Task: estimate the r2SCAN ΔSCF result for an In atom (with a share of the trapped electrons; neighbours O at 2.15, 2.22 and 2.36 Å; nearest metal Zn at 2.72 Å; 3.9 Å from the defect) at interstitial H (charge -1; as a hydroxyl; nearest metals Zn at 2.5 Å, Zn at 2.5 Å, Zn at 3.2 Å, Ga at 3.6 Å and In at 3.6 Å) in InGaZnO₄ (amorphous, low density, 4.75 g/cm³) (remark: not checked against measurements; a learned potential made the glass; metals trap two of the electrons, and in HSE06 such forms are almost never as stable as charge +1; without the cell's charged background, about 0.2 eV higher per unit of positive charge).
Answer: core-level In 3d binding-energy shift (relative to its element's mean in the defect-free film) -0.61 eV